crystal  symmetry  system  functional  result
BaReF$_{6}$  R$\bar{3}$m  (11$\bar{2}$0) surface plane, 7.5 Å slab  DFT-PBEsol  total magnetic moment per atom 0.38 μB per atom
Zr6Pb2O  P4/mnc  neutral O interstitial, 36-atom cell, from the pure elements  r2SCAN+rVV10  formation energy -3.11 eV